Calculated properties

NaAg2NbTe4 (I-42m) by DFT (PBEsol) => energy of formation -0.18 eV per atom
silicon(IV) oxide (C2221), uniaxially strained by +1% along [001] by GW (G₀W₀@PBE) => calculated band gap 8.76 eV [measured: unstrained SiO2 (phase not stated): band gap 8.8 eV (approximate value)]
Al2NAs (Pmn21) by DFT (LDA) => density of states within about 0.2 eV of the Fermi level 0.082 states/eV per atom
V4NbC3 (P63/mmc), under 5 GPa pressure by DFT (r2SCAN) => volume 10.7 Å³ per atom
GeSnSTe (P4/mmm), at 8 GPa by WC (remark: doubtful: so small a gap may close between the k-points) => calculated band gap 0.10 eV
rock-salt lead sulphide by DFT (PBEsol) => density 7.748 g/cm³, mean distance to the nearest neighbour 2.949 Å, lattice constant a 5.898 Å, mean distance from the Pb site to its 6 nearest neighbours 2.949 Å [measured: density 7.6 g/cm³ (galena), a = 5.936 Å (galena)]
In2AlN3 (Cmc21), +0.75% biaxial strain in the (100) plane by PBEsol+D3 => mean electron mass 0.11 electron masses
Zr2MoC2N (P3m1) by PW91 => density of states within about 0.2 eV of the Fermi level 0.368 states/eV per atom